DFT results

RuNiCu (space group I4mm)
functional: r²SCAN+rVV10
atomic volume: 11.8 Å3/atom